r2SCAN+rVV10 predicts that a (10-12)-oriented B1 Ba3 O3 P1 surface in P6_3/mmc, No. 194 has an ionization energy of 1.87 eV.
r2SCAN+U predicts that a (10-14)-oriented B2 Cr1 O6 Y1 surface in R-3, No. 148 has an ionization energy of 6.08 eV.
r²SCAN predicts that a (010)-oriented C2 Fe1 N7 Sr6 surface in P2_12_12, No. 18 has an ionization energy of 2.79 eV.
r²SCAN predicts that the (110) surface of SrTe3O8 in P42/m has an ionization energy of 5.10 eV.